When CaAl2Sb2 (No. 166) is calculated with HSE, the theoretical smallest direct gap is 1.194 eV. We ran AM05 on SnZrI6 (R-3) and found that its theoretical smallest direct gap is 1.284 eV. We ran r²SCAN on Pb2Sn2SeTe3 (No. 160) and found that its theoretical smallest direct gap is 0.484 eV. When Pb2Hg4Se3S3 (P1) is calculated with WC, the theoretical smallest direct gap is 1.479 eV. When YClBr2 (No. 12) (+0.75% (001) biaxial strain) is calculated with TASK, the theoretical smallest direct gap is 5.592 eV. We ran r2SCAN+SOC on ScYAlN3 (No. 164) (with the lattice vectors of ScInAlN3) and found that its theoretical smallest direct gap is 1.324 eV. We ran HSE12 on In2AlSb3 (No. 156) (with the lattice vectors of In2GaSb3) and found that its theoretical smallest direct gap is 1.133 eV. When In5Ga2As3P4 (No. 160) is calculated with HSE, the theoretical smallest direct gap is 0.749 eV. We ran DD-r2SCANH on half-Heusler LiZnAs and found that its theoretical smallest direct gap is 1.611 eV. When it is measured, the band gap is 1.5 eV (direct). We ran PBE0 on Na4Se3S (No. 156) and found that its theoretical smallest direct gap is 2.330 eV. When Ba2Lu2O5 (No. 123) ((001) biaxial strain, ε∥ = +3%, ε⊥ = 0) is calculated with r²SCAN, the theoretical smallest direct gap is 2.395 eV. When ZrRu2Si (No. 225) is calculated with LC-ωPBE, the theoretical smallest direct gap is 5.191 eV. When GaAl4PSb4 (No. 160) (+2% (0001) biaxial strain) is calculated with HSEsol, the theoretical smallest direct gap is 0.656 eV. When Cd3ZnTe4 (No. 38) ([100] axis strained uniaxially by -3%) is calculated with LDA, the theoretical smallest direct gap is 0.345 eV. We ran HISS on Zn6HgSe3Te4 (R3m) (on the lattice of Cd6HgSe3Te4) and found that its theoretical smallest direct gap is 0.613 eV. We ran HSE on MgBeGe2P4 (I-4) (-1% biaxial strain in the (110) plane) and found that its theoretical smallest direct gap is 1.860 eV, its ΔE vs. the undeformed cell is 2.125 meV per atom and its mean in-plane stress (negative in compression) is -1.744 GPa.